DFT results

When GaReSi(110) surface (P4/nmm, #129) (9.0-Å-thick slab) is calculated with WC (remark: doubtful), the E_vac − EF is 4.5 eV. We ran HISS on AlCr4Nb5(110) surface (P4/mmm, #123) (8.8-Å-thick slab) and found that its E_vac − EF is 4.7 eV. We ran DFT-r2SCAN on the (11-20) surface of BaMg2Zn2Ge2 (R-3m) (6.7 Å film) and found that its E_vac − EF is 3.5 eV. When the (110) surface of Mg3ScNi4 (P4/mmm) (6.5 Å film) is calculated with GAM, the E_vac − EF is 3.9 eV. We ran HSEsol on ZrYB4(11-20) surface (P6/mmm, #191) (9.6-Å-thick slab) and found that its E_vac − EF is 3.4 eV. We ran DFT-HSE06 on In3Pd2Sc3(10-10) surface (P-62m, #189) (12.8-Å-thick slab) and found that its E_vac − EF is 3.6 eV. When Pd2CaPAs(100) surface (I4mm, #107) (6.3-Å-thick slab) is calculated with DFT-HSE06 (remark: doubtful), the E_vac − EF is 4.0 eV. When ZnNiIrTa(100) surface (I-4m2, #119) (5.8-Å-thick slab) is calculated with MVS, the E_vac − EF is 4.6 eV. When PdCo4Sc5(101) surface (P4/mmm, #123) (9.1-Å-thick slab) is calculated with DFT-PBEsol, the E_vac − EF is 3.7 eV. When Rh2Ru(001) surface (I4/mmm, #139) (17.0-Å-thick slab) is calculated with HISS, the E_vac − EF is 4.8 eV. When AlCuLu(10-10) surface (P-62m, #189) (18.1-Å-thick slab) is calculated with BEEF-vdW, the E_vac − EF is 3.6 eV. We ran DFT-r2SCAN on InAg2(010) surface (Pnma, #62) (6.3-Å-thick slab) and found that its E_vac − EF is 4.0 eV. We ran DFT-HSE06 on Si_Ga (site 1 of 3) in a sheet of ordered In0.25Ga0.75Se (8.33% Si doping) (remark: doubtful) and found that its E_vac − EF is 3.9 eV. We ran DFT-HSE06 on Cu5Pt4Ge(100) surface (P-1, #2) (8.5-Å-thick slab) and found that its E_vac − EF is 4.9 eV. We ran DFT-HSE06 on Hf5C4N(001) surface (I4/m, #87) (9.2-Å-thick slab) and found that its E_vac − EF is 3.5 eV. When Ag2Nb3(110) surface (I4/mmm, #139) (9.5-Å-thick slab) is calculated with DFT-PBEsol, the E_vac − EF is 4.6 eV. We ran DFT-r2SCAN on VTiTa3C5(110) surface (I4mm, #107) (6.6-Å-thick slab) and found that its E_vac − EF is 3.5 eV. When the (001) surface of ZrRh8Sb2 (Immm) (12.1 Å film) is calculated with HSEsol, the E_vac − EF is 5.0 eV. When Nb3Ti4(110) surface (I4/mmm, #139) (11.5-Å-thick slab) is calculated with DFT-r2SCAN, the E_vac − EF is 4.5 eV. When the (110) surface of Li2PtAl (F-43m) (12.7 Å film) is calculated with DFT-HSE06, the E_vac − EF is 3.9 eV. When a slab cut parallel to the (110) plane of RuV (approximately 13 Å thick, with Cu on the outermost Ru sites) is calculated with DFT-r2SCAN (remark: doubtful), the E_vac − EF is 4.4 eV. When the (100) surface of Mg5In (Amm2) (4.8 Å film) is calculated with DFT-PBEsol, the E_vac − EF is 3.7 eV. We ran DFT-PBEsol on Nb2TaSc3C6(010) surface (C2/m, #12) (4.8-Å-thick slab) and found that its E_vac − EF is 3.8 eV. We ran DFT-PBEsol on the (100) surface of VW (Cmmm) (7.7 Å film) and found that its E_vac − EF is 3.9 eV. When WNb2Si2(101) surface (P4/mbm, #127) (9.3-Å-thick slab) is calculated with HISS+SOC, the E_vac − EF is 4.0 eV. We ran SOGGA on AuCaBa2(11-20) surface (R3m, #160) (6.7-Å-thick slab) and found that its E_vac − EF is 2.5 eV. When the (110) surface of TiMnRuSn (F-43m) (4.3 Å film) is calculated with PBEsol+SOC (remark: doubtful), the E_vac − EF is 4.2 eV. When In7Pd2Sc(100) surface (I4/mmm, #139) (6.8-Å-thick slab) is calculated with DFT-HSE06, the E_vac − EF is 4.2 eV. We ran DFT-PBEsol on ordered Mg2IrGe0.5Si0.5(11-20) surface (P-6m2, #187) (8.4-Å-thick slab) and found that its E_vac − EF is 4.2 eV. When CrHf2Si2(100) surface (P4/mbm, #127) (16.0-Å-thick slab) is calculated with SOGGA, the E_vac − EF is 3.8 eV. When the (010) surface of Zr6C5O (C2/m) (14.8 Å film) is calculated with DFT-r2SCAN, the E_vac − EF is 3.4 eV. We ran BEEF-vdW on In2Pd3As(100) surface (Cmc2_1, #36) (11.6-Å-thick slab) (remark: doubtful: the cells may differ in a second way, such as a distortion that only some of them made, so their differences needn't come from the stated change) and found that its E_vac − EF is 4.4 eV.